Sc4RuRh2Sn (space group #166), neutral Sc-on-Ru antisite defect, periodic cell with 32 atoms; PBEsol; density of states within about 0.4 eV of the Fermi level 0.674 states/eV per atom
Mo7CrN8 (space group #156), W replacing Mo (site 3 of 3), 1 out of 14; PBEsol; density of states within about 0.4 eV of the Fermi level 0.435 states/eV per atom
Rb2CdSn (space group #63); SG4; volume 40.6 Å³ per atom
CuH6N2Br (space group #15), Te replacing Br, x_Te = 16.7%; MS-B86bl; computed widest gap near the Fermi level 2.248 eV; computed gap between filled and empty levels 0.295 eV